r2SCAN + T-matrix and Boltzmann transport run on ZnInGaO4 (R3m), interstitial As, ordered model, charge +3, no free-carrier scattering, 1e20 defects/cm³ (remark: this method missed its lab check on dopants that give free carriers; the defect's scattering is probably a little low; the real, disordered material conducts heat much less well; rough, as an atom is too loosely held to be harmonic) finished: lattice thermal conductivity perpendicular to the c axis at room temperature = 13.7 W/(m·K), lattice thermal conductivity along the c axis at room temperature = 8.56 W/(m·K)
HSE06 (partly with r2SCAN force constants) + T-matrix and Boltzmann transport run on 4H-silicon carbide, Co interstitial (Co_i), 4H polytype, charge +1, 2 unpaired electrons, no free-carrier scattering, 1e20 defects/cm³, direction-averaged (remark: the same calculation in r2SCAN missed its lab check on dopants that give free carriers; the defect's scattering is probably a little low; leaves out scattering by the defect's spin or reorientation) finished: 300 K lattice thermal conductivity with phonon MFPs boundary-limited to 20 nm = 25.2 W/(m·K), 300 K lattice thermal conductivity with phonon MFPs boundary-limited to 100 nm = 53.8 W/(m·K), 300 K lattice thermal conductivity with phonon MFPs boundary-limited to 1000 nm = 97.7 W/(m·K)
HSE06 (partly with r2SCAN force constants) + T-matrix and Boltzmann transport run on germanium, Nb on a lattice site (Nb_Ge), uncharged, 1 unpaired e⁻, niobium relaxed to a quasi-interstitial position beside the vacated site, 1E20 defects/cc (remark: the same calculation in r2SCAN missed its lab check; leaves out scattering by the defect's spin or reorientation; rough, as its electronic state depends on the k-points) finished: 300 K lattice thermal conductivity with phonon MFPs boundary-limited to 20 nm = 5.16 W/(m·K), 300 K lattice thermal conductivity with phonon MFPs boundary-limited to 100 nm = 8.45 W/(m·K), 300 K lattice thermal conductivity with phonon MFPs boundary-limited to 1000 nm = 14.2 W/(m·K)
PBEsol (partly with r2SCAN force constants) + T-matrix and Boltzmann transport run on beta-Si3N4 (P63/m), interstitial Pt, neutral, 1e20 defects/cm³ (remark: the same calculation in r2SCAN missed its lab check; may not be converged in the phonon mesh; the change in the bonds probably reaches beyond the atoms calculated; this method makes the pure crystal's conductivity far too high) finished: lattice thermal conductivity perpendicular to the c axis at room temperature = 56.2 W/(m·K), lattice thermal conductivity along the c axis at room temperature = 131 W/(m·K)
r2SCAN + T-matrix and Boltzmann transport run on zinc selenide, substitutional In impurity at the Zn site (In_Zn), N_defect = 1e20 cm^-3, charge state +1, free-carrier scattering omitted (remark: this method missed its lab check on dopants that give free carriers; the defect's scattering is probably a little low) finished: 300 K lattice thermal conductivity with phonon MFPs boundary-limited to 20 nm = 3.82 W/(m·K), 300 K lattice thermal conductivity with phonon MFPs boundary-limited to 100 nm = 7.43 W/(m·K), 300 K lattice thermal conductivity with phonon MFPs boundary-limited to 1000 nm = 12.3 W/(m·K)
HSE06 (partly with r2SCAN force constants) + T-matrix and Boltzmann transport run on wurtzite BeO (P63mc), La on Be's site, charge +1, no free-carrier scattering, 1e20 defects/cm³, averaged over directions (remark: the same calculation in r2SCAN missed its lab check on dopants that give free carriers) finished: phonon thermal conductivity at room temperature with the defect's mass mismatch but unchanged force constants = 190 W/(m·K)
r2SCAN + T-matrix and Boltzmann transport run on C (Fd-3m), Ba on C's site, charge +2, 2 unpaired electrons, no free-carrier scattering, 1e20 defects/cm³ (remark: this method missed its lab check on dopants that give free carriers; leaves out scattering by the defect's spin or reorientation) finished: phonon thermal conductivity at room temperature with the defect's mass mismatch but unchanged force constants = 513 W/(m·K), κ_lat at room temperature with the defect modeled as a pure force-constant perturbation = 521 W/(m·K)
HSE06 (partly with r2SCAN force constants) + T-matrix and Boltzmann transport run on wurtzite ZnO (P63mc), Co on Zn's site, charge +1, 4 unpaired electrons, no free-carrier scattering, 1e20 defects/cm³, averaged over directions (remark: the same calculation in r2SCAN missed its lab check on dopants that give free carriers; the defect's scattering is probably a little low; leaves out scattering by the defect's spin or reorientation; the change in the bonds probably reaches beyond the atoms calculated) finished: 300 K lattice thermal conductivity with phonon MFPs boundary-limited to 20 nm = 10.3 W/(m·K), 300 K lattice thermal conductivity with phonon MFPs boundary-limited to 100 nm = 20.4 W/(m·K), 300 K lattice thermal conductivity with phonon MFPs boundary-limited to 1000 nm = 35.3 W/(m·K)
r2SCAN + T-matrix and Boltzmann transport run on β-gallium oxide, substitutional Mo impurity at the Ga site (Mo_Ga), tetrahedral Ga site, charge +1, 2 unpaired electrons, no free-carrier scattering, averaged over directions (remark: this method missed its lab check on dopants that give free carriers; the defect's scattering is probably a little low; leaves out scattering by the defect's spin or reorientation) finished: κ_lat(300 K) at a defect concentration of 1×10¹⁷ cm⁻³ = 18.7 W/(m·K), lattice thermal conductivity κ_L (300 K, 1e18 defects/cm³) = 18.5 W/(m·K), lattice thermal conductivity at room temperature for a defect concentration of 1 × 10¹⁹ cm⁻³ = 17.3 W/(m·K), 300 K lattice thermal conductivity at a defect density of 1E20 cm-3 = 13.1 W/(m·K), lattice thermal conductivity (LTC) with 1 × 10^21 defects/cm^3 at room temperature = 6.44 W/(m·K)
r2SCAN + T-matrix and Boltzmann transport run on gallium antimonide, Al interstitial (Al_i), N_defect = 1e20 cm^-3, charge state +1, free-carrier scattering omitted (remark: this method missed its lab check on dopants that give free carriers; the defect's scattering is probably a little low) finished: 300 K lattice thermal conductivity with phonon MFPs boundary-limited to 20 nm = 3.35 W/(m·K), 300 K lattice thermal conductivity with phonon MFPs boundary-limited to 100 nm = 6.51 W/(m·K), 300 K lattice thermal conductivity with phonon MFPs boundary-limited to 1000 nm = 12.8 W/(m·K)
r2SCAN + T-matrix and Boltzmann transport run on gallium nitride, Ta interstitial (Ta_i), q = +3, defect density 1×10²⁰ cm⁻³, without phonon-carrier scattering, orientational average (remark: this method missed its lab check on dopants that give free carriers; the defect's scattering is probably a little low) finished: 300 K lattice thermal conductivity with phonon MFPs boundary-limited to 20 nm = 12.2 W/(m·K), 300 K lattice thermal conductivity with phonon MFPs boundary-limited to 100 nm = 20.9 W/(m·K), 300 K lattice thermal conductivity with phonon MFPs boundary-limited to 1000 nm = 29.9 W/(m·K)
HSE06 (partly with r2SCAN force constants) + T-matrix and Boltzmann transport run on zinc-blende GeSi (F-43m), S on Ge's site, ordered model, neutral (remark: the same calculation in r2SCAN missed its lab check; rough, as it's largely extrapolated to long waves; rough, as its electronic state depends on the k-points; the real, disordered material conducts heat much less well; rough, as a distortion around the defect is nearly unstable; the force constants are rough) finished: lattice thermal conductivity (LTC) with 1 × 10^21 defects/cm^3 at room temperature = 6.30 W/(m·K)
PBEsol (partly with r2SCAN force constants) + T-matrix and Boltzmann transport run on cubic indium oxide, Si interstitial (Si_i), q = +4, without phonon-carrier scattering (remark: the same calculation in r2SCAN missed its lab check on dopants that give free carriers; the defect's scattering is probably a little low) finished: κ_lat(300 K) at a defect concentration of 1×10¹⁷ cm⁻³ = 12.8 W/(m·K), lattice thermal conductivity κ_L (300 K, 1e18 defects/cm³) = 12.7 W/(m·K), lattice thermal conductivity at room temperature for a defect concentration of 1 × 10¹⁹ cm⁻³ = 11.8 W/(m·K), 300 K lattice thermal conductivity at a defect density of 1E20 cm-3 = 8.04 W/(m·K)
r2SCAN + T-matrix and Boltzmann transport run on alpha-alumina (R-3c), Co interstitial (Co_i), defect conc. 1E20/cm3, q = +1, 2 unpaired e⁻, directional avg., excl. free-carrier scattering (remark: this method missed its lab check on dopants that give free carriers; the defect's scattering is probably a little low; leaves out scattering by the defect's spin or reorientation) finished: 300 K lattice thermal conductivity with phonon MFPs boundary-limited to 20 nm = 10.8 W/(m·K), 300 K lattice thermal conductivity with phonon MFPs boundary-limited to 100 nm = 16.9 W/(m·K), 300 K lattice thermal conductivity with phonon MFPs boundary-limited to 1000 nm = 24.8 W/(m·K)
PBEsol (partly with r2SCAN force constants) + T-matrix and Boltzmann transport run on indium arsenide, substitutional Cd impurity at the In site (Cd_In), N_defect = 1e20 cm^-3, charge state -1, free-carrier scattering omitted (remark: the same calculation in r2SCAN missed its lab check on dopants that give free carriers; the defect's scattering is probably a little low; the host's gap nearly or wholly closes in this functional) finished: κ_lat at room temperature with the defect modeled as a pure force-constant perturbation = 17.4 W/(m·K)